First-principles data

HSE06 + SOC predicts that holes in BiCuOS in #129 has an absolute Seebeck coefficient S(T = 300 K) at doping level N = 1e+18 cm⁻³ of 635 μV K⁻¹, an absolute Seebeck coefficient S(T = 300 K) at doping level N = 1e+19 cm⁻³ of 438 μV K⁻¹, an absolute Seebeck coefficient S(T = 300 K) at doping level N = 1e+20 cm⁻³ of 247 μV K⁻¹ and an absolute Seebeck coefficient S(T = 300 K) at doping level N = 1e+21 cm⁻³ of 99 μV K⁻¹.

r2SCAN meta-GGA predicts that A15 Ti<sub>3</sub>Ir has a F<sub>vib</sub>(50 K) of 31 meV atom⁻¹, a F<sub>vib</sub>(100 K) of 27 meV atom⁻¹, a F<sub>vib</sub>(200 K) of 8 meV atom⁻¹, a F<sub>vib</sub>(298 K) of -22 meV atom⁻¹, a F<sub>vib</sub>(600 K) of -156 meV atom⁻¹ and a F<sub>vib</sub>(1000 K) of -394 meV atom⁻¹.

r2SCAN meta-GGA predicts that Al<sub>2</sub>Se<sub>3</sub> in #9 (remark: signs depend on the cell's orientation) has a NLO coefficient d33 of 19.0 pm/V, a NLO coefficient d12 of 12.8 pm/V, a NLO coefficient d11 of -12.1 pm/V, a NLO coefficient d32 of -8.13 pm/V, a NLO coefficient d31 of -6.19 pm/V and a NLO coefficient d13 of 1.49 pm/V.

r²SCAN and PBEsol+U predicts that GaCr<sub>3</sub>TiSe<sub>8</sub> in #160 has a frequency of the strongest IR mode of 253 cm⁻¹, an integrated molar absorption coefficient of the strongest IR band of 1174 km/mol, a total IR intensity of 2420 km/mol and a wavenumber of the highest-lying longitudinal polar phonon of 326 cm⁻¹.

HSE06 hybrid DFT gives MgCd<sub>3</sub>Te<sub>4</sub> in #215 an electronic dielectric constant of 6.43, a refr. index of 2.54, a birefringence Δn of 0.000, a reflectance in the transparent region below the gap of 0.189 and an electronic polarizability α<sub>e</sub> of 42.2 Å³ per formula unit.

HSE06 + SOC predicts that holes in Zn<sub>3</sub>In<sub>2</sub>F<sub>8</sub> in #12 has a largest ratio of power factor to scattering time at room temperature of 7.8 ×10¹⁰ W/(m K² s), a largest ratio of power factor to scattering time at 600 K of 17 ×10¹⁰ W/(m K² s) and a largest ratio of power factor to scattering time at 900 K of 24 ×10¹⁰ W/(m K² s).

r2SCAN meta-GGA predicts that SrMg<sub>2</sub>ZnF<sub>8</sub> in #65 has a frequency of the strongest IR mode of 472 cm⁻¹, an integrated molar absorption coefficient of the strongest IR band of 756 km/mol, a total IR intensity of 3018 km/mol and a wavenumber of the highest-lying longitudinal polar phonon of 598 cm⁻¹.

r2SCAN meta-GGA gives TlPt<sub>2</sub>S<sub>3</sub> in #164 (600 K) a κ<sub>L</sub> ∥ a (within one 100 nm grain) of 1.3 W/m·K, a lattice contribution to the thermal conductivity along b within one grain of size 100 nm of 1.3 W/m·K and a single-grain lattice thermal conductivity κ<sub>l</sub> (c axis, 100 nm grain) of 0.15 W/m·K.